Simulation summary

rhombohedral TaNbVC₂ (tantalum niobium vanadium carbide) (space group R3m), B_{C} defect (next to 3 Ta and 3 V), site fraction 1/14
functional: r²SCAN
substitution energy: 0.12 eV

MgTa2S4 (space group Imm2)
functional: r²SCAN
lattice constant a: 3.346 Å
lattice constant b: 13.38 Å
lattice constant c: 5.736 Å

monoclinic La-Ag-Al compound LaAg₆Al₆ (space group C2/m), neutral Laᵢ defect, 26-atom supercell, referenced to the pure elements
functional: PET-OMAD-S (machine-learned potential)
defect formation energy: 2.73 eV

post-perovskite magnesium metagermanate, Sn_{Mg} defect, site fraction 1/6
functional: LDA
remark: doubtful: it includes the strain energy of another functional's geometry
substitution energy: 5.10 eV

monoclinic Sr-Ir-Ga compound Sr₂IrGa₂ (space group C2/m), neutral V_{Ga} defect (9-fold site), periodic cell with 30 atoms
functional: HSE12s
density of states within about 0.4 eV of the Fermi level: 0.566 states/eV per atom

Ti3Mo3Al2 (space group R32)
functional: EAM (force field)
lowest optical phonon at the zone centre (negative if imaginary): 125.2 cm⁻¹

MnHfAs2O8 (space group I-4m2), F substituting for O (2-fold site), 1 in 24
functional: DD-RSH-CAM
remark: not the ground state
calculated widest gap near the Fermi level: 3.177 eV
calculated gap between filled and empty levels: 3.177 eV
net spin moment of the cell: 16 μB
largest spin moment on one atom: 4.587 μB

hexagonal FeCo₆Ge (iron cobalt germanide) (space group P6̄m2), neutral Hᵢ defect, 24-atom supercell, referenced to the pure elements
functional: r2SCAN+rVV10
remark: doubtful: it includes the strain energy of another functional's geometry
defect formation energy: -0.10 eV

monoclinic Y₃Ag₂Si₄ (yttrium silver silicide) (space group C2/m), (010) slab, 8.4 Å thick film
functional: GGA-PBEsol
surface energy: 1.41 J/m²

tetragonal Zr-Co-Pt compound ZrCoPt₂ (space group I4/mmm)
functional: LDA
density of states within about 0.2 eV of the Fermi level: 0.918 states/eV per atom
mean Fermi velocity: 2.476 10⁵ m/s
spin polarisation near the Fermi level: -57.69 %
largest spin moment on one atom: 1.273 μB

monoclinic Au-Cu compound Au₃Cu₇ (space group C2/m), (100) slab, 19.9 Å thick film
functional: HSEsol
calculated band gap: 0.00 eV

Nb4AuSiC2 (space group P-6m2), neutral Si-on-C antisite, 32-atom cell
functional: HSE
density of states within about 0.4 eV of the Fermi level: 0.398 states/eV per atom